## SrCuMnGe2 (strontium copper manganese germanide) (space group I-4m2, No. 119), (100) slab, 8.4 Å film
PET-OMat-S (machine-learned potential) results
E_surf: 1.00 J/m2

## In2PSb (space group P-3m1, No. 164), (10-10) slab, 6.9 Å film
PBEsol+D3(BJ) results
E_vac − E_F: 4.04 eV

## Ti6C5, (110) film, about 9 Å thick
PBEsol results
near-Fermi-level density of states (DOS, window half-width ≈ 0.2 eV): 0.420 states/eV per atom

## Ni3B (nickel boride) (space group I-4, No. 82)
PBEsol results
near-Fermi-level density of states (DOS, window half-width ≈ 0.4 eV): 0.874 states/eV per atom
Hill shear modulus: 77.11 GPa
isotropic Young's modulus in the Voigt–Reuss–Hill (VRH) scheme: 211.0 GPa
C11: 334.4 GPa
C12: 274.9 GPa
C13: 196.5 GPa

## Tl2WCl4Br2 (space group C2/m), neutral Br vacancy, 36-atom cell, from the pure elements
HSE06 results
remark: doubtful: it includes the strain energy of another functional's geometry
formation energy E_f: 1.91 eV

## MgLa4Zn3 intermetallic (space group Pmmm, No. 47), strontium atom occupying a lanthanum lattice site (Sr_La) (next to 6 La, 2 Mg and 6 Zn), 1 in 16
vdW-DF3-opt1 results
remark: doubtful: it includes the strain energy of another functional's geometry
substitution energy: 0.27 eV

## Ga5Al2As7 (gallium aluminum arsenide) (space group Imm2, No. 44), zinc atom occupying a gallium lattice site (Zn_Ga) (site 3 of 3), 1 in 10
WC results
remark: doubtful: it includes the strain energy of another functional's geometry
substitution energy: 0.75 eV

## NbW7 intermetallic (space group R-3m, No. 166), neutral missing niobium atom (V_Nb), 32-atom cell, Nb-rich
SG4 results
remark: doubtful: it includes the strain energy of another functional's geometry
formation energy E_f: 4.38 eV

## half-Heusler ErNiSb (space group F-43m, No. 216)
PET-OMat-S (machine-learned potential) results
heat of formation: -0.90 eV/atom

## Zr3Nb4N7 (zirconium niobium nitride) (space group Cm, No. 8), neutral missing zirconium atom (V_Zr) (site 2 of 3), 42-atom cell
r2SCAN+SOC results
near-Fermi-level density of states (DOS, window half-width ≈ 0.4 eV): 0.227 states/eV per atom

## ZrSi3S8 (space group P-3m1, No. 164)
r2SCAN+rVV10 results
remark: doubtful: the cell and its end members may not have kept one structure
energy of mixing ΔE_mix (reference states: SiS2 and ZrS2, both in space group P-3m1): 124.3 meV/atom

## Ca2Pd4Ga3Sn intermetallic (space group P-4m2, No. 115), neutral antisite tin on the palladium sublattice (Sn_Pd) (site 2 of 3), 30-atom cell, from the pure elements
PBEsol results
formation energy E_f: 1.10 eV